Calculated properties

PdSeI2 (P2_1/m) by r²SCAN+D3(BJ) => cell volume per atom 28.3 Å3/atom
Ru8PtRh3 (P-1), middle pair by r²SCAN => minimum Pt–Pt separation 3.781 Å
GaAu2Mg (P6_3/mmc) by GGA-PBEsol => heat of formation -0.45 eV atom⁻¹
CaNbB4, (11-20) film, about 8 Å thick, with Mg for the outermost Ca by HISS => DOS near EF (about ±0.2 eV) 0.276 states/eV per atom